First-principles data

gaseous CHClI2, name: chlorodiiodomethane by ωB97M-V without VV10//ωB97X-D3(BJ) (remark: not checked against measurements) → isotropic static electronic polarizability 14.3 Å³
InGaZnO4 in a low-density amorphous state at 5.24 g/cm³, O atom (bonded to 2 In, 1 Ga and 1 Zn; 2.67 Å from the defect) at an O vacancy holding one H (charge -1; as H on metal; the missing O was bonded to 1 In, 1 Ga and 1 Zn; nearest metals Ga at 1.8 Å, Zn at 2.1 Å, In at 2.3 Å, Zn at 2.9 Å and Zn at 3.2 Å) by r²SCAN (remark: not checked against measurements; a learned potential made the glass; it may ionize in a larger cell; metals trap two of the electrons, and in HSE06 such forms are almost never as stable as charge +1; without the cell's charged background, about 0.2 eV higher per unit of positive charge; with the core hole its sign may differ) → initial-state O 1s binding energy relative to the average for oxygen in the defect-free film -0.03 eV, change in the atom's initial-state O 1s binding energy on introducing the defect -0.13 eV